Calculated properties

According to DFT-r2SCAN, LaOSe (I4/mmm, tetragonal) has a ΔE(VB1–VB2) of 0.00 eV.

According to DFT-r2SCAN, NbW₄Si₁₀ (I4/mmm, tetragonal) has an ε2^inter(0.5 eV) of 12, an ε2^inter(0.75 eV) of 9.3, an ε2^inter(1 eV) of 10, an ε2^inter(1.25 eV) of 7.5, an ε2^inter(1.5 eV) of 7.1 and an ε2^inter(2 eV) of 8.4.